Simulation summary

| formula | symmetry | case | functional | remark | result |
|---|---|---|---|---|---|
| monoclinic Tl2CuAsO4 | P21, #4 | substitutional silicon on the arsenic site, 1 of 4 replaced | vdW-DF2 | doubtful: it includes the strain energy of another functional's geometry | substitution energy -3.99 eV |
| MnAl | Pm-3m | (110) surface, 6.2 Å film | HSE06 | - | electronic DOS in a window of about ±0.2 eV centered on the Fermi energy 0.329 states/eV per atom; electron spin polarization in an energy window around E_F -41.21 %; maximum spin magnetic moment on a single atom 4.106 μB |
| monoclinic Hf5Zr3Pt2Cu2 | Cm, #8 | - | r2SCAN | - | mean interatomic distance between hafnium and its 13 nearest neighbouring atoms 3.086 Å; mean interatomic distance between zirconium and its 13 nearest neighbouring atoms 3.095 Å |
| monoclinic Ir7Rh3(110) | C2/m, #12 | 11.0 Å thick | OFR2 | doubtful: it includes the strain energy of another functional's geometry | surface energy σ 3.12 J m-2 |
| monoclinic Mg2HfO4(100) | C2/m, #12 | 15.8 Å thick | PBEsol | - | conduction band minimum below the vacuum level 2.40 eV |
| orthorhombic Ag3PSe4(100) | Pmn21, #31 | 11.8 Å thick | r2SCAN | - | ionization potential (IP) 5.40 eV |
| hexagonal BaAu3Ga2 | P6/mmm, #191 | - | r2SCAN | - | volume per atom 21.8 Å^3/atom |
| orthorhombic Ag2SiSe3(100) | Cmc21, #36 | 12.0 Å thick | LDA | - | ionization potential (IP) 5.62 eV |
| triclinic Sc2ZnVO6 | P1, #1 | substitutional fluorine on the oxygen site (site 3 of 6), 1 of 18 replaced | r2SCAN | - | substitution energy -0.67 eV |
| MgPdCuO4 | Imma | neutral Pd vacancy, 28-atom cell | r2SCAN | - | average nearest-neighbor outward relaxation at the defect site 0.211 Å; max. displacement of host atoms 0.440 Å |
| monoclinic Cu4Al3GaTe8 | C2, #5 | - | SevenNet-0 (machine-learned potential) | - | bulk modulus B 50 GPa |
| tetragonal Ti2NbPd(110) | P4/mmm, #123 | 4.5 Å thick | PET-OMat-S (machine-learned potential) | - | surface energy σ 1.74 J m-2 |